## Cs2Sc(HPO3)2Cl (P-3m1)
r2SCAN meta-GGA results
bulk modulus: 26 GPa

## ordered InAs0.2P0.8 (Cmc21)
r²SCAN+rVV10 results
bulk modulus: 68 GPa

## Mg6Cu2Zn (Immm)
r2SCAN meta-GGA results
bulk modulus: 51 GPa

## Tm3S4 (C2/m)
r2SCAN meta-GGA results
bulk modulus: 75 GPa